| crystal | symmetry | case | theory | remark | result |
|---|---|---|---|---|---|
| monoclinic HfO2 | P21/c | Ca on Hf's site next to a vacancy of O, on the O site with 3 Hf neighbours at a mean 2.08 Å, net spin 0 μB at charge 0 and 1 μB at charge -1, in a metastable form at charge -1 | DD-r2SCAN | the host also self-traps holes; such barriers missed their lab check, and real ones can be far lower | Marcus capture barrier (hole capture at charge -1) 2.06 eV |
| 4H-SiC | - | (B_C + H_i) complex, quasi-cubic C site, spin moment 1 μB in charge state -1 and 0 μB in charge state -2 | HSE06 | one charge is never the lowest (negative U); the pair isn't bound at some charges; one vibration describes it poorly; from an extrapolated curve; such barriers missed their lab check, and real ones can be far lower | Marcus capture barrier (electron capture at charge -1) 0.05 eV |